compound & space group & system & functional & remark & result \\
\hline
Li2CdPb intermetallic & Fm-3m & r2SCAN structure & GGA-PBEsol & - & ⟨vF⟩ 10.9 ×10⁵ m/s \\
gas-phase reaction WF2Cl4 → WFCl4 + F & - & - & ωB97M(2)//PBE0-D3(BJ) & - & bond strength as the dissociation enthalpy at T = 298 K 378.1 kJ mol⁻¹ \\
[Ru(C6H4O2)(OH)(H2O)3] species in an aqueous medium & - & octahedral, doublet, ligand bound by 2 phenolic O; ligand, in any protonation state: catecholate & B3LYP-D4/C-PCM with no outer waters & - & O–H distance for the bond involving the most positive hydrogen atom 0.972 angstrom; E_ZPE 461.0 kJ mol⁻¹; CN(Ru) 6 \\
yttrium-doped wurtzite Al0.75Sc0.25N (16.7% of cation sites) & - & (0001) film at +3% biaxial strain, one quasi-random Al28Sc12Y8N48 cell, uniform polarization reversal through the layered hexagonal structure & r2SCAN+rVV10 & - & V‡ per cation site 23.28 Å3; saddle-point c/a ratio 1.307; computed electronic band gap (at the transition state) 1.71 eV \\
cleavage of the Si–O bond by aqueous NH2O⁻ in the Si(OH)F2-OSiH3 cluster model of SiO2 & - & 3 further explicit waters, etchant at 1 mol/L, associative path & PBE0-D3(BJ)/SMD//B3LYP-D4 & this method missed its lab check & Gibbs free energy of the product complex relative to the separated reactants at 25 °C -31.8 kJ mol⁻¹ \\
amorphous HfO2 with a surface OH density of 6.7 nm⁻² & - & surface Hf atom (bonded to 6 O, and to N of the adsorbate; 3.0 Å below the adsorbate-free surface's top heavy atom) beside the adsorbed product of the step O-H* + Hf(NMe2)4 → O-Hf(NMe2)3* + HNMe2, coverage 0.84 per nm² & PBEsol ΔSCF on r2SCAN+rVV10 geometries & its lab check passed, but had no case like this; one small patch, and a learned potential made the glass; the product may have lower forms; less sure for a transition metal in a compound & binding energy offset of the hafnium 4f7/2 photoemission peak from the substrate's own peak 0.47 eV \\
Ru(0001) (clean surface) & - & full inhibitor layer of pyridine (bound by pyridine → pyridine*), 1.57 nm² cell, 2.5 molecules per nm² & RPBE//r2SCAN+rVV10 & r2SCAN+rVV10 missed its lab check on layers' densities and losses & mean reaction energy, ΔE_rxn, per molecule -0.27 eV; reaction energy for re-adsorption of the most weakly bound molecule -0.01 eV \\
free-standing (01-11) film of 6 cation layers cut from hexagonal (P-3m1) La2O3 & - & indexed on a 3.9 × 3.9 × 6.1 Å cell, 2×1 cell, with 5 HF taken up on each face per 55 Å² cell & r2SCAN+rVV10 & not checked against measurements; sensitive to the arrangement of H; the k-mesh can miss a band edge & Eea relative to the bulk conduction-band edge (mean of both sides) 1.76 eV \\
the second transition state in the aqueous cleavage of the Si-N bond of Si(SiH3)(NH2)2-NHSiH3 (a cluster model of silicon-rich nitride) by HF & - & 3 further explicit waters, etchant at 1 mol/L, associative path; at this point: 2 H transfers & B3LYP-D4/C-PCM & - & Si-N bond distance (bond to the leaving group) 1.718 angstrom; imaginary frequency magnitude 865 cm⁻¹ \\
CH3NCH2 on the Si-terminated C49-TiSi2(021) surface (a < c < b) & - & - & optB88-vdW//rev-vdW-DF2 & the same calculation in rev-vdW-DF2 missed its lab check & adsorption energy E_ads (negative = bound) -1.67 eV; E_f [CH4(g)/NH3(g)/H2(g) reference] 1.38 eV \\
low-density amorphous InGaZnO4 (4.75 g/cm³) & - & O atom (bonded to 1 In, 1 Ga and 1 Zn; 3.20 Å from the defect) at interstitial H (charge +1; as a hydroxyl; nearest metals Ga at 2.5 Å, Ga at 2.5 Å, Zn at 2.6 Å, In at 2.9 Å and In at 3.2 Å) & HSE06 on r2SCAN geometries & such values missed their lab check; a learned potential made the glass; the structure isn't a minimum in HSE06 & C_Q(¹⁷O) 4.77 MHz \\
Si(100)-(2×1), with one Cl on each dimer atom & - & etch step Cl2(g) → Cl (held as an anion, near the surface but with no covalent bond to it) + Cl (on the site's own Si and its neighbour Si), with the surface's Si-Si (the named bond) parted (the first reaction of Cl2 near the Si-Si dimer bond of (*Ge)(*Si)(*SiCl)SiCl; Ge in place of one of the site's Si neighbours), 1.18 nm² cell & HSE06-D3(BJ)//r2SCAN+rVV10 & not checked against measurements & adsorption energy E_ads prior to reaction, with negative values for exothermic adsorption -0.20 eV; ΔE_rxn (separated reactants → product) -0.03 eV \\
the gas-phase oxidative addition Ir(EtCp) + NH3 → IrH(EtCp)(NH2) & - & - & ωB97X-D3(BJ) & - & q(Ir) (Hirshfeld, product) 0.11 e \\
tetragonal (P42/nmc) HfO2 with Y on 6.25% of the cation sites and Nb on 6.25% of the cation sites & - & stress-free, one quasi-random Hf28Y2Nb2O64 cell & r2SCAN meta-GGA & the same calculation in r2SCAN+rVV10 missed its lab check & energy difference from the polar Pca2_1 phase, E − E(Pca2_1) 50.4 meV per formula unit \\
perovskite compound BaTiO3 & - & (001) film clamped to the lattice of SrMoO3, space group Cm & G0W0@PBEsol on r2SCAN+rVV10 geometries & not checked against measurements & computed electronic band gap 3.97 eV \\
O at a subsurface interstitial site of the Al/Rh-terminated RhAl(110) surface & - & the most weakly bound atom of an adsorbed layer of 10.6 O atoms/nm² (8 per cell), with the others left on the surface, most stable site 2.15 to 4.3 Å deep & rev-vdW-DF2 & the layer reconstructs the surface, and other reconstructions may be lower; a whole plane shifted sideways, so it may depend on the slab's size & lowest of the three vibrational frequencies of O (host atoms fixed) 313 cm⁻¹; wavenumber ν̃ of the second highest of three localised oxygen vibrations in a static lattice 504 cm⁻¹; O vibrational frequency (highest of three modes, frozen lattice) 581 cm⁻¹ \\